First-principles data

gas-phase reaction Hf(NH2)2(NMe2)2 → Hf(NH2)2(NMe2) + NMe2
functional: PBE0-D3(BJ)
Hf-N distance to the leaving ligand in the reactant: 2.031 Å
total Wiberg-Mayer bond order to the leaving ligand: 0.95
relaxed force constant of the bond that breaks: 295 N/m
Bader charge on the leaving ligand in the reactant: -0.61 e
electronic dissociation energy to unrelaxed fragments: 403 kJ/mol

gas-phase reaction HfCl3(NSi2H6) → HfCl3 + NSi2H6, NSi2H6: disilylamido
functional: PBE0-D3(BJ)
Hf-N distance to the leaving ligand in the reactant: 1.996 Å
total Wiberg-Mayer bond order to the leaving ligand: 1.02
relaxed force constant of the bond that breaks: 296 N/m
Bader charge on the leaving ligand in the reactant: -0.54 e
electronic dissociation energy to unrelaxed fragments: 511 kJ/mol

gas-phase reaction Hf(NMe2)3 → Hf(NMe2)2 + NMe2
functional: PBE0-D3(BJ)
Hf-N distance to the leaving ligand in the reactant: 2.024 Å
total Wiberg-Mayer bond order to the leaving ligand: 1.01
relaxed force constant of the bond that breaks: 302 N/m
Bader charge on the leaving ligand in the reactant: -0.62 e
electronic dissociation energy to unrelaxed fragments: 380 kJ/mol

gas-phase reaction Hf(NMe2)4 → Hf(NMe2)3 + NMe2
functional: PBE0-D3(BJ)
Hf-N distance to the leaving ligand in the reactant: 2.037 Å
total Wiberg-Mayer bond order to the leaving ligand: 0.95
relaxed force constant of the bond that breaks: 295 N/m
Bader charge on the leaving ligand in the reactant: -0.61 e
electronic dissociation energy to unrelaxed fragments: 405 kJ/mol

gas-phase reaction Hf(OMe)4(NH2Me) → Hf(OMe)4 + MeNH2
functional: PBE0-D3(BJ)
Hf-N distance to the leaving ligand in the reactant: 2.409 Å
total Wiberg-Mayer bond order to the leaving ligand: 0.30
relaxed force constant of the bond that breaks: 85 N/m
Bader charge on the leaving ligand in the reactant: 0.07 e
electronic dissociation energy to unrelaxed fragments: 114 kJ/mol

gas-phase reaction Hf(NCO)(NMe2)3 → Hf(NMe2)3 + NCO
functional: PBE0-D3(BJ)
Hf-N distance to the leaving ligand in the reactant: 2.074 Å
total Wiberg-Mayer bond order to the leaving ligand: 0.72
relaxed force constant of the bond that breaks: 260 N/m
Bader charge on the leaving ligand in the reactant: -0.75 e
electronic dissociation energy to unrelaxed fragments: 562 kJ/mol

gas-phase reaction HfCp(NH2)3 → HfCp(NH2)2 + NH2
functional: PBE0-D3(BJ)
Hf-N distance to the leaving ligand in the reactant: 2.040 Å
total Wiberg-Mayer bond order to the leaving ligand: 1.03
relaxed force constant of the bond that breaks: 302 N/m
Bader charge on the leaving ligand in the reactant: -0.62 e
electronic dissociation energy to unrelaxed fragments: 452 kJ/mol

gas-phase reaction HfCl(NMe2)3 → HfCl(NMe2)2 + NMe2
functional: PBE0-D3(BJ)
Hf-N distance to the leaving ligand in the reactant: 2.010 Å
total Wiberg-Mayer bond order to the leaving ligand: 1.02
relaxed force constant of the bond that breaks: 327 N/m
Bader charge on the leaving ligand in the reactant: -0.57 e
electronic dissociation energy to unrelaxed fragments: 419 kJ/mol

gas-phase reaction HfCl4(py) → HfCl4 + pyridine, py: pyridine
functional: PBE0-D3(BJ)
Hf-N distance to the leaving ligand in the reactant: 2.424 Å
total Wiberg-Mayer bond order to the leaving ligand: 0.32
relaxed force constant of the bond that breaks: 81 N/m
Bader charge on the leaving ligand in the reactant: 0.07 e
electronic dissociation energy to unrelaxed fragments: 141 kJ/mol

gas-phase reaction Hf(NMe2)3(OtBu) → Hf(NMe2)2(OtBu) + NMe2
functional: PBE0-D3(BJ)
Hf-N distance to the leaving ligand in the reactant: 2.035 Å
total Wiberg-Mayer bond order to the leaving ligand: 0.95
relaxed force constant of the bond that breaks: 305 N/m
Bader charge on the leaving ligand in the reactant: -0.61 e
electronic dissociation energy to unrelaxed fragments: 404 kJ/mol